First-principles data

Within HISS+SOC, a BaCuSeF(100) slab (P4/nmm) (4.2 Å thick layer) (remark: doubtful: it includes the strain energy of another functional's geometry) is found to have a surface energy of 0.52 J m⁻².
The (110) surface of Mg2Rh3In (P4/mmm) (6.6 Å film) was studied in PBEsol, where its surface energy equals 1.73 J m⁻².
Within HISS, a Mn₅Ir(101̄0) slab (P6̄2m) (11.3 Å thick layer) (remark: doubtful: it includes the strain energy of another functional's geometry) is found to have a surface energy of 2.20 J m⁻².
The (110) surface of Sc2RhPd (P4/mmm) (6.8 Å film) was studied in HSE06 (remark: doubtful: it includes the strain energy of another functional's geometry), where its surface energy equals 1.45 J m⁻².
Within r2SCAN+D3(BJ), a Mg₆PtGa₂(101̄0) slab (P6̄2m) (20.1 Å thick layer) is found to have a surface energy of 1.11 J m⁻².
a PtSbAs(001) slab (P2₁/c) (9.4 Å thick layer) was studied in SevenNet-l3i5 (machine-learned potential), where its surface energy equals 0.55 J m⁻².
Within HSE06, a CaLaNi₄Ge₂(112̄0) slab (P6̄m2) (6.1 Å thick layer) (remark: doubtful: it includes the strain energy of another functional's geometry) is found to have a surface energy of 1.36 J m⁻².
a BeZn₂Se₂Te(112̄0) slab (P3m1) (9.9 Å thick layer) was studied in r2SCAN, where its surface energy equals 0.42 J m⁻².